First-principles data

Cu4HoNi (0001) (P-6m2, #187), slab: large; BEEF-vdW, on RPBE's structures; BEEF-vdW chlorine adsorption energy E_ads -1.95 eV; ΔE_OH* (BEEF-vdW) -1.27 eV; BEEF-vdW adsorption energy difference E_ads(Cl) − E_ads(OH) -0.68 eV
cementite-type BFe3; r²SCAN; elongation of the equilibrium crystal shape 1.02; ECS flatness 1.02; surface energy weighted by Wulff facet area fractions 2.68 J/m²; nanoparticle formation energy (size 5 nm) 0.046 eV atom⁻¹; sphericity of the Wulff shape 0.97
N3YZr2 (I4/mmm, #139), dilute Li dopant; r²SCAN; solution energy of Li relative to its pure element -1.11 eV; solution energy of Li referenced to its chemical potential at saturation -0.01 eV; lattice volume change per dissolved lithium atom -0.9 Å^3
LaNi5Ge3 (Cmcm), interstitial O; GGA-PBEsol; single-atom oxygen binding energy in the host 2.15 eV; partial atomic volume of a single added O atom 8.6 Å^3; O-induced change in net cell magnetic moment (one atom added) 0.00 Bohr magnetons
Se2Si (P21/c, #14), Sn atom occupying a Se lattice site (Sn_Se); the study of a defect (r²SCAN+rVV10, against HSE06's band edges); defect formation energy at mid-gap under the most favorable growth conditions 1.72 eV
B3LaO10Sr4 (Cm, #8); r²SCAN; ε∞ 3.00; frequency of the lowest Γ-point optical mode 50 cm⁻¹; frequency of the highest optical mode at the Γ point (LO–TO splitting included) 1327 cm⁻¹
Ag2GeIn2Se6 (Cc, #9); r²SCAN; E_f -0.47 eV atom⁻¹
Al2CaS4 (Fddd, #70); r²SCAN; total magnetic moment per atom 0.00 Bohr magnetons per atom
Nb2Ni3Si (P63/mmc, #194); r²SCAN; mass per unit volume 8.35 g/cc; ΔE vs. competing phases 9 meV/atom; E_coh 5.75 eV atom⁻¹; total DOS at the Fermi energy 0.59 per eV per atom
AlC8O16Ti48 (P31m, #157), non-spin-polarized; r²SCAN; volume 12.4 Å3/atom
Sc2CuAl3 (R-3m); r²SCAN; E_f -0.52 eV atom⁻¹
Hg2Se3Zn (Cc, #9), F interstitial (F_i); r²SCAN+rVV10; single-atom fluorine binding energy in the host 1.70 eV; partial atomic volume of a single added F atom 2.0 Å^3; F-induced change in net cell magnetic moment (one atom added) 0.00 Bohr magnetons